H_O in low-density a-InGaZnO4 (5.53 g/cm³), H sitting 1.57 Å from the Ga it is bonded to, first O neighbour of H at 2.61 Å, defect in the -1 charge state / DFT-r2SCAN (remark: a learned potential made the glass; this method's wavenumbers just missed their lab check) / maximum harmonic vibrational wavenumber of H: 1886 cm⁻¹ / net atomic charge of H from Bader analysis: -0.42 e